Calculated properties

At the DD-PBE0 level, WMoBa6O12 (R-3, #148) ((10-10)-plane biaxial strain: +2%) shows a calculated electronic band gap of 4.58 eV.

At the rev-vdW-DF2 level, AlOBr (Pmmn) shows a VRH shear modulus G of 32.88 GPa, a VRH-averaged elastic modulus E of 80.62 GPa and a Hill-averaged Poisson ratio of 0.226.

At the LDA level, Ga2HgRhSr (P4/mmm, #123) shows a volume of 22.6 Å³ per atom.

At the GGA-PBEsol level, InScO3 (Pmn21, #31) (with the lattice vectors of YScO3) shows a calculated direct gap Eg,dir of 2.087 eV.

At the HSE06 level, CoSnF6 (R-3) shows a magnetic moment of 0.38 μ_B/atom.

At the LDA level, In4Rh2IrBa (R-3m, #166) shows a DOS near EF (about ±0.2 eV) of 0.533 states/eV per atom.

At the GGA-PBEsol level, Cu2GeS3 (Cm, #8) (Cm ordered phase) (remark: doubtful: it relaxed to a cell whose proportions differ from the given one's by over 8%) shows an optical reflectivity at a wavelength of 589 nm of 29.38 %, a refractive index at 589 nm of 3.003, an extinction coefficient at 589 nm of 0.993, a refractive index at 193 nm of 2.262 and an extinction coefficient at 193 nm of 1.901.

At the HSE06 level, Ca2CrP3 (P-1) shows a calculated electronic band gap of 0.00 eV.